- Cu₂Bi [P6₃/mmc]: MS-PBEl N(E) within ~0.2 eV of E_F 0.370 states/eV per atom
- Zr₂Co₃Ni [R3̄m]: r2SCAN N(E) within ~0.2 eV of E_F 1.219 states/eV per atom
- PtMg7 [Fm-3m]: HSE06 N(E) within ~0.2 eV of E_F 0.317 states/eV per atom
- NbRu₂Ni [P4/mmm], -3.6% biaxial strain parallel to (100): PBEsol N(E) within ~0.2 eV of E_F 0.835 states/eV per atom, ⟨v_F⟩ 4.218 10⁵ m/s, ΔE vs. the undeformed cell 53.28 meV per atom, average in-plane stress (tensile positive) -18.36 GPa
- WZnAl₂ [I4̄m2]: HSE06 N(E) within ~0.2 eV of E_F 0.084 states/eV per atom
- ordered In₀.₈Ga₀.₂Sb [R3̄m]: r2SCAN N(E) within ~0.2 eV of E_F 0.568 states/eV per atom
- Rh5TlAl4 [P4/mmm], +2.4% shear strain between [100] and [001]: r2SCAN N(E) within ~0.2 eV of E_F 0.254 states/eV per atom, ΔE vs. the undeformed cell 1.064 meV per atom, τ_shear 1.003 GPa
- YNi₄Ga₂Al [R3̄m]: LDA N(E) within ~0.2 eV of E_F 0.481 states/eV per atom
- Ta₂Nb₇ [C2/m], at 4 GPa: r2SCAN N(E) within ~0.2 eV of E_F 1.345 states/eV per atom
- anti-CdI2-type ditantalum carbide: GW (G0W0 from PBEsol) N(E) within ~0.2 eV of E_F 0.237 states/eV per atom
- Mg₆SnAl [P4/mmm]: HSE06 N(E) within ~0.2 eV of E_F 0.348 states/eV per atom
- Hf₃VC₃N [Cm], cell parameters taken from Ti₃VC₃N: r2SCAN+D3(BJ) N(E) within ~0.2 eV of E_F 0.197 states/eV per atom
- Gd₄PtHg₂Ga [Pmmm], ε_[010] = -0.75%, uniaxial: HISS N(E) within ~0.2 eV of E_F 0.503 states/eV per atom, spin polarisation of the electronic states near the Fermi level 23.80 %, max. atomic spin moment m_s 7.169 Bohr magnetons, ΔE vs. the undeformed cell 0.331 meV per atom, axial stress under uniaxial loading (tensile positive) -0.452 GPa
- Cu₂NiSn [P4/mmm]: AM05 N(E) within ~0.2 eV of E_F 0.440 states/eV per atom, ⟨v_F⟩ 7.093 10⁵ m/s
- La₂AgAuSn₄ [Amm2], cell parameters taken from La₂AgAuGa₄: HSE06 N(E) within ~0.2 eV of E_F 0.346 states/eV per atom
- TaRuCo₂ [I4/mmm]: LDA (VWN) N(E) within ~0.2 eV of E_F 0.856 states/eV per atom, ⟨v_F⟩ 2.941 10⁵ m/s